First-principles data

aqueous [V(NO3)(H2O)5]²⁺, capped trigonal prismatic, triplet, ligand bound by 2 O; ligand, in any protonation state: nitrate by ωB97M-V/SMD//B3LYP-D4 with no outer waters => lowest Wiberg bond order from V to the ligand's O 0.35, highest Wiberg bond order from V to the ligand's O 0.36, lowest Wiberg bond order from V to water 0.33, highest Wiberg bond order from V to water 0.36